DFT results

Sr$_3$Hg$_2$ (space group P4/mbm), point defect V$_\text{Sr}^{0}$ (4-fold site), calculated in a cell of 30 atoms by PBE -> mean outward relaxation of the nearest neighbours around the defect 0.189 Å, largest displacement magnitude among host-lattice atoms 0.219 Å
Ge3Si3N8 (space group P-6), neutral Si vacancy, 28-atom cell by PBE -> mean outward relaxation of the nearest neighbours around the defect 0.112 Å, largest displacement magnitude among host-lattice atoms 0.239 Å
InGa$_5$As$_2$Sb$_4$ (space group P1), point defect V$_\text{Sb}^{0}$ (site 3 of 4), calculated in a cell of 24 atoms by PBE -> mean outward relaxation of the nearest neighbours around the defect -0.154 Å, largest displacement magnitude among host-lattice atoms 0.863 Å
Ta2O5 (space group C2/m), neutral O vacancy (site 1 of 3), 28-atom cell by PBEsol -> mean outward relaxation of the nearest neighbours around the defect -0.248 Å, largest displacement magnitude among host-lattice atoms 0.259 Å
RhPt (space group R$\bar{3}$m), point defect Rh$_\text{Pt}^{0}$, calculated in a cell of 32 atoms by PBEsol -> mean outward relaxation of the nearest neighbours around the defect -0.018 Å, largest displacement magnitude among host-lattice atoms 0.019 Å
ScAlN2 (space group P4/mmm), neutral N vacancy (next to 4 Al and 2 Sc), 32-atom cell by r2SCAN -> mean outward relaxation of the nearest neighbours around the defect 0.070 Å, largest displacement magnitude among host-lattice atoms 0.241 Å
GeC (space group P3m1), point defect V$_\text{Ge}^{0}$ (site 4 of 5), calculated in a cell of 30 atoms by PBEsol -> mean outward relaxation of the nearest neighbours around the defect 0.175 Å, largest displacement magnitude among host-lattice atoms 0.177 Å
WGeSi (space group Cmmm), point defect Si$_\text{W}^{0}$ (next to 4 Ge and 6 Si), calculated in a cell of 36 atoms by PBEsol -> mean outward relaxation of the nearest neighbours around the defect 0.035 Å, largest displacement magnitude among host-lattice atoms 0.055 Å
SnBiSbTe$_4$ (space group R3m), point defect Sn$_\text{Bi}^{0}$, calculated in a cell of 28 atoms by rev-vdW-DF2 -> mean outward relaxation of the nearest neighbours around the defect -0.006 Å, largest displacement magnitude among host-lattice atoms 0.119 Å
Fe$_4$Co$_3$Ni (space group I4/mmm), point defect V$_\text{Co}^{0}$ (site 1 of 2), calculated in a cell of 32 atoms by PBE -> mean outward relaxation of the nearest neighbours around the defect -0.089 Å, largest displacement magnitude among host-lattice atoms 0.110 Å
Ga$_4$PAs$_3$ (space group Pmm2), point defect As$_\text{P}^{0}$, calculated in a cell of 32 atoms by PBEsol -> mean outward relaxation of the nearest neighbours around the defect 0.068 Å, largest displacement magnitude among host-lattice atoms 0.069 Å
Cd3MgSe4 (space group R-3m), neutral Cd vacancy (site 1 of 2), 32-atom cell by r2SCAN -> mean outward relaxation of the nearest neighbours around the defect 0.045 Å, largest displacement magnitude among host-lattice atoms 0.103 Å
HfO2 (space group P-3m1), neutral O vacancy, 27-atom cell by r2SCAN+D3(BJ) -> mean outward relaxation of the nearest neighbours around the defect 0.012 Å, largest displacement magnitude among host-lattice atoms 0.045 Å
YSc$_2$Al$_2$N$_5$ (space group R3m), point defect V$_\text{Al}^{0}$ (site 1 of 2), calculated in a cell of 40 atoms by PBEsol -> mean outward relaxation of the nearest neighbours around the defect 0.117 Å, largest displacement magnitude among host-lattice atoms 0.134 Å
Cu2O (space group P42/nnm), neutral O vacancy, under +0.8% of biaxial strain in the (001) plane, 24-atom cell by PBEsol -> mean outward relaxation of the nearest neighbours around the defect -0.325 Å, largest displacement magnitude among host-lattice atoms 0.326 Å
Ga$_5$AlP$_6$ (space group Pm), point defect V$_\text{Ga}^{0}$ (site 4 of 5), calculated in a cell of 24 atoms by PBEsol -> mean outward relaxation of the nearest neighbours around the defect -0.120 Å, largest displacement magnitude among host-lattice atoms 0.177 Å
MoB$_2$ (space group P6$_3$/mmc), point defect V$_\text{B}^{0}$ (site 2 of 3), calculated in a cell of 48 atoms by r2SCAN -> mean outward relaxation of the nearest neighbours around the defect -0.045 Å, largest displacement magnitude among host-lattice atoms 0.045 Å
WMoO$_6$ (space group Pc), point defect V$_\text{O}^{0}$ (site 1 of 6), calculated in a cell of 32 atoms by r2SCAN -> mean outward relaxation of the nearest neighbours around the defect 0.060 Å, largest displacement magnitude among host-lattice atoms 0.351 Å
Ru$_2$Pt (space group Immm), point defect V$_\text{Pt}^{0}$, calculated in a cell of 27 atoms by PBEsol -> mean outward relaxation of the nearest neighbours around the defect -0.033 Å, largest displacement magnitude among host-lattice atoms 0.121 Å
GaSe (space group P-6m2), neutral Ga-on-Se antisite (site 1 of 2), 32-atom cell by PBE+D3(BJ) -> mean outward relaxation of the nearest neighbours around the defect 0.016 Å, largest displacement magnitude among host-lattice atoms 0.111 Å
In$_3$AlP$_4$ (space group Pmm2), point defect V$_\text{P}^{0}$ (next to 4 In), calculated in a cell of 32 atoms by PBE -> mean outward relaxation of the nearest neighbours around the defect -0.271 Å, largest displacement magnitude among host-lattice atoms 0.406 Å
La$_3$YO$_6$ (space group P3m1), point defect V$_\text{O}^{0}$ (site 4 of 6), calculated in a cell of 30 atoms by PBE -> mean outward relaxation of the nearest neighbours around the defect 0.101 Å, largest displacement magnitude among host-lattice atoms 0.113 Å
A15 Nb$_3$Rh, point defect V$_\text{Rh}^{0}$, calculated in a cell of 32 atoms by PBE -> mean outward relaxation of the nearest neighbours around the defect -0.005 Å, largest displacement magnitude among host-lattice atoms 0.016 Å
Hf$_2$Zr$_2$SnS$_{10}$ (space group P$\bar{3}$m1), point defect Zr$_\text{Hf}^{0}$, calculated in a cell of 45 atoms by PBE+D3(BJ) -> mean outward relaxation of the nearest neighbours around the defect 0.019 Å, largest displacement magnitude among host-lattice atoms 0.020 Å